(Mg, Hf)-codoped w-AlN with Mg on 8.33% and Hf on 8.33% of cation sites, (0001) film at +1% biaxial strain, one quasi-random Al40Mg4Hf4N48 cell
functional: LDA
remark: not checked against measurements
unit-cell parameter a: 3.186 Å
unit-cell dimension along the c axis: 4.918 Å

SiCl₂CH₂CHCH₂ adsorbed on the (010) surface of NiSi with mixed Ni/Si termination (lattice parameters b < a < c)
functional: rev-vdW-DF2
remark: this method missed its lab check
formation energy relative to CH₄(g), SiH₄(g), HCl(g) and H₂(g): -1.39 eV